DFT results

We ran DFT-HSE06 on tetragonal Li2MnSnSe4 in I-4, No. 82 ((110) in-plane biaxial strain of +3%, no out-of-plane cell relaxation) and found that its largest spin moment on one atom is 4.489 μB.

When monoclinic Ca2CrVO6 in C2/m, No. 12 is calculated with DFT-HSE06, the largest spin moment on one atom is 2.749 μB.

When tetragonal ordered FeS0.25Te0.75 in P4mm, No. 99 is calculated with DFT-HSE06, the largest spin moment on one atom is 2.932 μB.

We ran SOGGA on CrPtF6 in P-1 (spins ferromagnetic) and found that its largest spin moment on one atom is 2.542 μB.

When tetragonal Ba2CuSi2O7 in P-421m, No. 113 (under an applied pressure of 4 GPa) is calculated with DFT-PBEsol, the largest spin moment on one atom is 0.616 μB.

When FeS6F2 in P-1 (spins alternating (001) planes) is calculated with MS0, the largest spin moment on one atom is 3.615 μB.

We ran N12-SX on tetragonal GdTe2 in P4/nmm, No. 129 (+2% [001] uniaxial strain) and found that its largest spin moment on one atom is 6.878 μB.

When tetragonal Gd3S2F4 in I4/mmm, No. 139 (+3% [001] uniaxial strain) is calculated with PBEsol+SOC, the largest spin moment on one atom is 6.578 μB and the largest orbital moment on one atom, in size is 0.560 μB.

We ran DFT-HSE06 on trigonal Na2BaMnP2O8 in P-3m1, No. 164 and found that its largest spin moment on one atom is 4.613 μB.

We ran rVV10 on triclinic C10H10FeN4O10 in P-1, No. 2 (under an applied pressure of 3 GPa) and found that its largest spin moment on one atom is 3.482 μB.

When tetragonal Ce2AsCl2I in P4mm, No. 99 is calculated with DFT-HSE06, the largest spin moment on one atom is 0.988 μB.

We ran PBEsol+U on SrFeBi2O6 in R3 (+3% uniaxial strain along [0001]) and found that its largest spin moment on one atom is 4.091 μB.

When monoclinic MgMnMo2O8 in P2, No. 3 ((010) in-plane biaxial strain of +1%, no out-of-plane cell relaxation) is calculated with DFT-HSE06, the largest spin moment on one atom is 4.555 μB, the energy relative to the unstrained cell is 1.997 meV/atom and the mean in-plane stress, positive in tension is 3.295 GPa.

We ran DFT (LDA) on MnGe4Se5 in I4 (remark: not the ground state) and found that its largest spin moment on one atom is 4.024 μB.

When triclinic Y4V3GaO12 in P-1, No. 2 (using the Y4Al3GaO12 cell parameters) is calculated with DFT-PBEsol, the largest spin moment on one atom is 1.760 μB.

When FePd4Au in Pmmm (spins 90° spiral) is calculated with DFT (LDA), the largest spin moment on one atom is 3.054 μB and the energy relative to the parallel start is 55.77 meV per Fe atom.

When MgCe2FeO6 in C2/m (at 6 GPa) is calculated with DFT-PBEsol (remark: doubtful), the largest spin moment on one atom is 0.000 μB, the density of states within about 0.2 eV of the Fermi level is 1.145 states/eV per atom and the spin polarisation near the Fermi level is -78.71 %.

When monoclinic AgCrTe2 in Cm, No. 8 is calculated with DFT-PBEsol (remark: not the ground state), the largest spin moment on one atom is 2.725 μB.

We ran r²SCAN+SOC on rhombohedral KPrS2 in R-3m, No. 166 and found that its largest spin moment on one atom is 1.853 μB and its largest orbital moment on one atom, in size is 0.343 μB.

We ran rVV10 on monoclinic RhCuF6 in C2/m, No. 12 (C2/m configuration, 33% heteroatomic pairs) and found that its largest spin moment on one atom is 0.871 μB and its energy relative to the C2/m order with 100% unlike pairs is 15.68 meV/atom.

We ran PBE+U on tetragonal MnHgCoF6 in P42nm, No. 102 and found that its largest spin moment on one atom is 4.690 μB.

When trigonal Cs2ReF6 in P-3m1, No. 164 ((0001) in-plane biaxial strain of +1.5%, no out-of-plane cell relaxation) is calculated with DFT-PBEsol, the largest spin moment on one atom is 2.459 μB, the energy relative to the unstrained cell is 0.603 meV/atom and the mean in-plane stress, positive in tension is 0.867 GPa.

We ran DFT-PBEsol on Sr3CuTiO6 in C2/c and found that its largest spin moment on one atom is 0.515 μB.

We ran DFT-r2SCAN on orthorhombic La3Co2O7 in Cmcm, No. 63 and found that its largest spin moment on one atom is 2.270 μB.

When trigonal AgCoRhF6 in P312, No. 149 is calculated with DFT (LDA), the largest spin moment on one atom is 2.593 μB.

We ran PBE+U on orthorhombic Mg2CrAsO6 in Cmcm, No. 63 and found that its largest spin moment on one atom is 2.920 μB.

When tetragonal Rb2VBr5 in I4mm, No. 107 (-1.6% [001] uniaxial strain) is calculated with PBEsol+SOC, the largest spin moment on one atom is 1.887 μB and the largest orbital moment on one atom, in size is 0.182 μB.

When orthorhombic CoC4N2H4Br2 in Cmmm, No. 65 is calculated with SCAN+rVV10, the largest spin moment on one atom is 2.570 μB.

We ran DFT-r2SCAN on orthorhombic UWB4 in Cmmm, No. 65 (remark: doubtful) and found that its largest spin moment on one atom is 1.744 μB.

We ran HLE17 on monoclinic Cs4IrS4 in C2/m, No. 12 (+1.5% [100] uniaxial strain) (remark: not the ground state) and found that its largest spin moment on one atom is 1.439 μB.

We ran DFT-PBEsol on monoclinic Ba3IrO6 in C2/m, No. 12 ((010) in-plane biaxial strain of +2.4%, no out-of-plane cell relaxation) (remark: doubtful: two programs disagree under PBEsol) and found that its largest spin moment on one atom is 1.518 μB and its energy relative to the unstrained cell is 11.37 meV/atom.

We ran DFT-r2SCAN on trigonal HgMn3Se3Te in P3m1, No. 156 (ferromagnetic (11-20) planes stacked antiferromagnetically) and found that its largest spin moment on one atom is 4.430 μB and its energy relative to the ferromagnetic start is -86.10 meV per Mn atom.